Simulation summary

With GGA-PBEsol, we obtain for BaReO3 [#186] a formation energy per atom of -1.98 eV per atom.
Calculations on ZrReS3Te [P3m1] with PBE+D3(BJ) yield a formation energy per atom of -0.67 eV per atom.
Calculations on CoCuMo2 [#123] with GGA-PBE (remark: doubtful: it includes the strain energy of another functional's geometry) yield a formation energy per atom of 0.19 eV per atom.
Calculations on CoFe2 [Fmmm] with GGA-PBE yield a formation energy per atom of -0.02 eV per atom.
With PET-OMat-S (machine-learned potential), we obtain for BaCa2S3 [#164] a formation energy per atom of -2.09 eV per atom.
With PET-OMat-S+D3(BJ) (machine-learned potential), we obtain for NaAlTe2 [I4/mcm] a formation energy per atom of -0.67 eV per atom.
Calculations on NbNiSi4 [R-3m] with GGA-PBE (remark: doubtful: it includes the strain energy of another functional's geometry) yield a formation energy per atom of -0.24 eV per atom.
Calculations on GeCTe4 [#9] with MACE-MPA-0 (machine-learned potential) yield a formation energy per atom of 0.45 eV per atom.
Calculations on WMoSe6 [#38] with RPBE (remark: doubtful: it includes the strain energy of another functional's geometry) yield a formation energy per atom of 0.20 eV per atom.
With GGA-PBEsol, we obtain for α-Pb3V2O8 [#5] a formation energy per atom of -1.96 eV per atom. Experimentally, Pb3V2O8 (P21/c) has a formation enthalpy of -2374 kJ/mol (298 K).
Calculations on Sn3GeSi2N8 [#6] with DFT-LDA (remark: doubtful: it includes the strain energy of another functional's geometry) yield a formation energy per atom of -0.47 eV per atom.
With PBE+U, we obtain for SrV2F8 [C2/m] a formation energy per atom of -3.40 eV per atom.
With GGA-PBE, we obtain for TlScZr2O6 [Amm2] (remark: doubtful: it includes the strain energy of another functional's geometry) a formation energy per atom of -2.80 eV per atom.
Calculations on NbMo3N4 [#187] (ordered P-6m2 structure with 12% unlike-atom pairs) with MACE-MPA-0 (machine-learned potential) yield a formation energy per atom of -0.51 eV per atom.
With GGA-PBE, we obtain for La5YO9 [P3m1] a formation energy per atom of -3.41 eV per atom.
With rSCAN, we obtain for Sn4GeSeTe4 [R3m] (remark: doubtful: it includes the strain energy of another functional's geometry) a formation energy per atom of -0.22 eV per atom.
With SevenNet-l3i5 (machine-learned potential), we obtain for GeSiS4 [I-4] a formation energy per atom of -0.48 eV per atom.
With GGA-PBE, we obtain for Sn3SSeTe [#8] a formation energy per atom of -0.34 eV per atom.
Calculations on Ta2PbS6 [#12] with rev-vdW-DF2 yield a formation energy per atom of -0.98 eV per atom.
With PET-MAD-S 1.6 (machine-learned potential), we obtain for GaSc4N5 [#87] a formation energy per atom of -1.79 eV per atom.
Calculations on Pb2LaNbO6 [#225] with PBE+rVV10L (remark: doubtful: it includes the strain energy of another functional's geometry) yield a formation energy per atom of -2.19 eV per atom.
Calculations on chalcopyrite LiInS2 [#122] with GGA-PBE yield a formation energy per atom of -0.95 eV per atom.
Calculations on SnSeTe [#156] with DFT-LDA (remark: doubtful: it includes the strain energy of another functional's geometry) yield a formation energy per atom of -0.10 eV per atom.
Calculations on Zn3CSe [#156] with GGA-PBEsol yield a formation energy per atom of 0.30 eV per atom.
With GGA-PBE, we obtain for CsPbSnI5 [Fmmm] a formation energy per atom of -0.95 eV per atom.
With PET-OMAD-S (machine-learned potential), we obtain for In2Ga2NSb3 [R3m] a formation energy per atom of 0.22 eV per atom.
With GGA-PBEsol, we obtain for Sn3Si5 [#38] a formation energy per atom of 0.15 eV per atom.
Calculations on Sc2AlN3 [#12] with GGA-PBEsol yield a formation energy per atom of -1.77 eV per atom.
Calculations on TcO2 [#136] with GGA-PBE yield a formation energy per atom of -1.39 eV per atom. In experiments on TcO2 (P21/c), the formation enthalpy is -103.4 kcal/mol, or -1.495 eV/atom (298 K).
With r²SCAN, we obtain for Ga2AlAs3 [#186] (remark: doubtful: it includes the strain energy of another functional's geometry) a formation energy per atom of -0.50 eV per atom.
Calculations on Li2MnF4 [#65] with GGA-PBEsol yield a formation energy per atom of -2.64 eV per atom.
With DFT-LDA, we obtain for Sr2HfZrS2O4 [#87] a formation energy per atom of -3.04 eV per atom.